Simulation summary

baddeleyite-type hafnium oxide, complex of indium substituting for hafnium and carbon substituting for oxygen by HSE06 (remark: the host may rearrange around C_O–In_Hf(+5); the host may rearrange around C_O(+6); C_O(+6) may not be converged) → binding energy for (C_{O}-In_{Hf})⁵⁺ formed from C_{O}⁶⁺ + In_{Hf}⁻ (isolated defects minus complex) 1.96 eV
alpha-quartz silica, complex of a silicon vacancy and carbon substituting for silicon by r²SCAN (remark: C_Si–v_Si(-4) may not be converged; C_Si–v_Si can rearrange into a lower defect; v_Si(-4) may not be converged) → binding energy for (C_{Si}-V_{Si})⁴⁻ formed from C_{Si}⁰ + V_{Si}⁴⁻ (isolated defects minus complex) 1.08 eV
monoclinic zirconia (No. 14), complex of interstitial fluorine and scandium substituting for zirconium by r²SCAN (remark: Sc_Zr–F_i(0) can rearrange into a lower defect; the host may rearrange around Sc_Zr–F_i(0); Sc_Zr–F_i can rearrange into a lower defect; the host may rearrange around F_i(0); F_i can rearrange into a lower defect) → binding energy for (Sc_{Zr}-Fᵢ)⁰ formed from Sc_{Zr}⁰ + Fᵢ⁰ (isolated defects minus complex) 0.41 eV
β-gallium oxide, complex of zinc substituting for gallium and iron substituting for gallium by r²SCAN → binding energy for (Fe_{Ga}-Zn_{Ga})²⁺ formed from Fe_{Ga}⁺ + Zn_{Ga}⁺ (isolated defects minus complex) 0.49 eV, binding energy for (Fe_{Ga}-Zn_{Ga})⁺ formed from Fe_{Ga}⁰ + Zn_{Ga}⁺ (isolated defects minus complex) 1.38 eV, binding energy for (Fe_{Ga}-Zn_{Ga})⁰ formed from Fe_{Ga}⁰ + Zn_{Ga}⁰ (isolated defects minus complex) 0.79 eV, binding energy for (Fe_{Ga}-Zn_{Ga})⁻ formed from Fe_{Ga}⁰ + Zn_{Ga}⁻ (isolated defects minus complex) 0.06 eV
diamond cubic Si (Fd-3m), Pt on Si's site next to interstitial Si by r²SCAN (remark: Pt_Si–Si_i(0) has rearranged away from the named sites) → binding energy for (Pt_{Si}-Siᵢ)⁰ formed from Pt_{Si}⁰ + Siᵢ⁰ (isolated defects minus complex) 3.47 eV
wurtzite GaN (P63mc), Be on Ga's site next to F on N's site by HSE06 → binding energy for (Be_{Ga}-F_{N})⁺ formed from Be_{Ga}⁻ + F_{N}²⁺ (isolated defects minus complex) 1.79 eV, binding energy for (Be_{Ga}-F_{N})⁻ formed from Be_{Ga}⁻ + F_{N}⁰ (isolated defects minus complex) 1.01 eV
4H-silicon carbide (No. 186), complex of gallium substituting for silicon and beryllium substituting for silicon by HSE06 → binding energy for EF at the VBM (isolated defects minus complex) 0.29 eV, binding energy for EF at midgap (isolated defects minus complex) -0.79 eV, binding energy for EF at the CBM (isolated defects minus complex) -0.98 eV, binding energy for neutral pair from neutral constituents (isolated defects minus complex) 0.29 eV
θ-Al2O3 (C2/m), F on O's site next to Ga on Al's site by HSE06 → binding energy for (F_{O}-Ga_{Al})⁺ formed from F_{O}⁺ + Ga_{Al}⁰ (isolated defects minus complex) -0.03 eV, binding energy for (F_{O}-Ga_{Al})⁻ formed from F_{O}⁻ + Ga_{Al}⁰ (isolated defects minus complex) 1.75 eV
ordered Hf₀.₅Zr₀.₅O₂ (No. 7), complex of yttrium substituting for hafnium and lanthanum substituting for zirconium, an ordered alloy by r²SCAN → binding energy for (La_{Zr}-Y_{Hf})⁰ formed from La_{Zr}⁰ + Y_{Hf}⁰ (isolated defects minus complex) 0.27 eV, binding energy for (La_{Zr}-Y_{Hf})²⁻ formed from La_{Zr}⁻ + Y_{Hf}⁻ (isolated defects minus complex) -0.11 eV
BN (F-43m), O on N's site next to a vacancy of N by PBE0 (remark: O_N–v_N can rearrange into a lower defect; v_N can rearrange into a lower defect) → binding energy for (O_{N}-V_{N})²⁺ formed from O_{N}⁺ + V_{N}⁺ (isolated defects minus complex) -0.73 eV, binding energy for (O_{N}-V_{N})⁰ formed from O_{N}⁺ + V_{N}⁻ (isolated defects minus complex) 2.56 eV
2H-aluminum nitride, complex of interstitial hydrogen and gallium substituting for aluminum by HSE06 → binding energy for EF at the VBM (isolated defects minus complex) 0.00 eV, binding energy for EF at midgap (isolated defects minus complex) 0.00 eV, binding energy for EF at the CBM (isolated defects minus complex) 0.04 eV, binding energy for neutral pair from neutral constituents (isolated defects minus complex) 0.01 eV